Calculated properties

Crystal, Symmetry, Method, Result
SrCaMgP2, Cmc21, r²SCAN+D3(BJ)-ATM, hole effective mass mh* harmonically averaged over directions 0.512 mₑ
Nb2PdC, R-3m, LAK, N(E) within ~0.2 eV of EF 0.650 states/eV per atom; ⟨vF⟩ 4.319 10⁵ m/s